Calculated properties

Within r2SCAN, yttrium palladium antimonide (YPd6Sb) (P4/mmm, No. 123) is found to have a bulk modulus of 149 GPa. Within r2SCAN, Tb2FeC4 (Ibam) is found to have a bulk modulus of 152 GPa. LaRhSbO6 (P312, No. 149) was studied in r2SCAN, where its bulk modulus equals 145 GPa. Within r2SCAN, PdF2 (palladium(II) fluoride) (Pbca, No. 61) is found to have a bulk modulus of 34 GPa. Sr2Ca2P2O (I4/mmm, No. 139) was studied in r2SCAN, where its bulk modulus equals 61 GPa. Within r2SCAN, Mg2Sn3O8 (C2/m) is found to have a bulk modulus of 128 GPa. yttrium ruthenium gallium carbide (Y2RuGaC) (P4/mmm, No. 123) was studied in r2SCAN, where its bulk modulus equals 116 GPa. Al6C3N2 (R-3m, No. 166) was studied in r2SCAN, where its bulk modulus equals 178 GPa. C6H12Br2N4NiO2 (P21/c) was studied in r²SCAN+rVV10, where its bulk modulus equals 16 GPa. Within r2SCAN, WMo6Cr (P4/mmm) is found to have a bulk modulus of 253 GPa. Within r2SCAN, Au2Zn intermetallic (I4/mmm, No. 139) is found to have a bulk modulus of 140 GPa. Within r2SCAN, NASICON-type KZr2(AsO4)3 is found to have a bulk modulus of 102 GPa.